crystal & symmetry & system & method & remark & defect formation energy [eV] \\
\hline
Pt$_{12}$W & Im$\bar{3}$ & C$_{i}^{0}$, supercell of 26 atoms, under tungsten-rich conditions & AM05 & doubtful: it includes the strain energy of another functional's geometry & 1.51 \\
Ca8PdAu5 & I-4 & neutral N interstitial, 28-atom cell, from the pure elements & rSCAN & doubtful: it includes the strain energy of another functional's geometry & -0.69 \\
Sc4BiTe2Se & P2/m & neutral B interstitial, 32-atom cell, from the pure elements & HSE06 & doubtful: it includes the strain energy of another functional's geometry & 2.12 \\
AlPd$_5$Nb & P4/mmm & Al$_{i}^{0}$, relative to the pure elements, supercell of 28 atoms & SevenNet-0 (machine-learned potential) & - & -2.10 \\
ZnSr & Pnma & C$_{i}^{0}$, supercell of 32 atoms, under strontium-rich conditions & PBEsol+D3(BJ) & doubtful: it includes the strain energy of another functional's geometry & 1.63 \\
ordered PbSe$_{0.5}$Te$_{0.5}$ & P4/nmm & Te$_{Se}^{0}$, relative to the pure elements, supercell of 32 atoms & PBEsol & - & 0.29 \\
Al$_6$As$_5$Sb & C222 & V$_{Al}^{0}$ (next to 4 As), relative to the pure elements, supercell of 24 atoms & HSE06 & doubtful: it includes the strain energy of another functional's geometry & 4.65 \\
AuAgRb$_2$H$_6$ & I4/mmm & V$_{Rb}^{0}$, relative to the pure elements, supercell of 40 atoms & HSE06 & doubtful: it includes the strain energy of another functional's geometry & 3.61 \\
AlNi$_4$La$_2$P$_3$ & P$\bar{4}$m2 & V$_{P}^{0}$ (4-fold site), relative to the pure elements, supercell of 30 atoms & PBEsol & - & 3.65 \\
LuY$_2$La$_3$O$_9$ & P3m1 & V$_{La}^{0}$ (site 2 of 3), relative to the pure elements, supercell of 30 atoms & PBEsol & - & 11.34 \\
Sn$_{12}$AuPd$_6$ & R$\bar{3}$ & Au$_{i}^{0}$, relative to the pure elements, supercell of 38 atoms & r²SCAN & - & -1.36 \\
Al$_3$RhHf$_2$ & R$\bar{3}$m & Al$_{Rh}^{0}$, relative to the pure elements, supercell of 24 atoms & r2SCAN+SOC & - & 1.40 \\
Ni$_3$AuCa$_2$Ge$_4$ & P$\bar{4}$m2 & Au$_{Ni}^{0}$ (5-fold site), relative to the pure elements, supercell of 30 atoms & HSE06 & doubtful: it includes the strain energy of another functional's geometry & 0.51 \\
Ni3CuAl2 & P4/mmm & neutral Ni vacancy (next to 8 Al and 6 Ni), 24-atom cell, from the pure elements & LDA & doubtful: it includes the strain energy of another functional's geometry & 1.49 \\
Y3Sc2Al3O12 & Ia-3d & neutral Sc-on-Y antisite, 80-atom cell, from the pure elements & HSE06 & - & 0.95 \\
Ni$_2$W & P6/mmm & W$_{Ni}^{0}$, supercell of 36 atoms, under nickel-rich conditions & PET-OMat-S (machine-learned potential) & - & 1.73 \\
Ni2AuGa & P4/mmm & neutral Au vacancy, 32-atom cell, from the pure elements & r²SCAN & - & 1.59 \\
WMo3Ge5Si3 & P4mm & neutral W vacancy, 48-atom cell, from the pure elements & PBEsol & - & 2.79 \\
Cu4Ga3AlO8 & P2/m & neutral Al-on-Ga antisite (site 2 of 3), 32-atom cell, from the pure elements & TM & doubtful: it includes the strain energy of another functional's geometry & -2.95 \\
Na$_2$ZrF$_6$ (sodium hexafluorozirconate(IV)) & P$\bar{3}$1m & O$_{i}^{0}$, relative to the pure elements, supercell of 27 atoms & HSE06 & doubtful: it includes the strain energy of another functional's geometry & 2.96 \\
ordered Mg$_{0.5}$Zn$_{1.5}$SiO$_4$ & C2 & V$_{O}^{0}$ (site 1 of 4), relative to the pure elements, supercell of 28 atoms & SCAN+rVV10 & doubtful: it includes the strain energy of another functional's geometry & 5.98 \\
Al$_9$Nb$_2$Ti & Fmmm & O$_{i}^{0}$, relative to the pure elements, supercell of 36 atoms & r²SCAN & - & -1.99 \\
ordered GaAs$_{0.8}$Sb$_{0.2}$ & I$\bar{4}$m2 & Ga$_{As}^{0}$ (site 2 of 2), relative to the pure elements, supercell of 30 atoms & SevenNet-l3i5 (machine-learned potential) & - & 1.14 \\
Sn$_3$CdO$_4$ & P2$_1$/m & Sn$_{Cd}^{0}$, relative to the pure elements, supercell of 32 atoms & LDA & doubtful: it includes the strain energy of another functional's geometry & -1.47 \\